Q: What does r2SCAN give for LaPt₄Sn₃Sr₂ (P4̄m2, no. 115)?
A: The absolute value of the nuclear quadrupole coupling constant of lanthanum is 95.9 MHz and the highest-frequency La NQR line is 20.6 MHz.

Task: estimate the r2SCAN+U result for Ca2TiMoO6 (P21/c).
Answer: absolute value of the nuclear quadrupole coupling constant of titanium 18.7 MHz, highest-frequency Ti NQR line 3.95 MHz, electric field gradient Vzz at Mo -10.7 ×10²¹ V/m², (Vxx − Vyy)/Vzz at the Mo site 0.16, absolute value of the nuclear quadrupole coupling constant of molybdenum 5.68 MHz and highest-frequency Mo NQR line 1.70 MHz

Q: What does r2SCAN give for In₂Nb₂Ti₃ (C2/m, no. 12)?
A: The absolute value of the nuclear quadrupole coupling constant of indium is 96.1 MHz and the highest-frequency In NQR line is 16.0 MHz.

Task: estimate the r2SCAN result for BaO₈PtV₂ (P3̄, no. 147).
Answer: absolute value of the nuclear quadrupole coupling constant of vanadium 1.26 MHz and highest-frequency V NQR line 0.271 MHz

Q: What does r2SCAN+U give for NiO₉P₂Sb (Pnma, no. 62)?
A: The absolute value of the nuclear quadrupole coupling constant of antimony is 171 MHz and the highest-frequency Sb NQR line is 51.0 MHz.

Q: What does r2SCAN give for CaLiP (Pnma, no. 62)?
A: The absolute value of the nuclear quadrupole coupling constant of calcium is 1.68 MHz, the highest-frequency Ca NQR line is 0.359 MHz, the electric field gradient Vzz at P is 1.74 ×10²¹ V/m² and the (Vxx − Vyy)/Vzz at the P site is 0.04.

Q: What does r2SCAN+rVV10 give for BaInNSr₂ (P4/mmm, no. 123)?
A: The absolute value of the nuclear quadrupole coupling constant of strontium is 157 MHz, the highest-frequency Sr NQR line is 26.1 MHz, the electric field gradient Vzz at In is -11.2 ×10²¹ V/m², the (Vxx − Vyy)/Vzz at the In site is 0.90, the absolute value of the nuclear quadrupole coupling constant of indium is 208 MHz and the highest-frequency In NQR line is 32.3 MHz.

Q: What does r2SCAN give for Cu₄GaScTiZn (P4/mmm, no. 123)?
A: The absolute value of the nuclear quadrupole coupling constant of gallium is 1.63 MHz and the highest-frequency Ga NQR line is 0.815 MHz.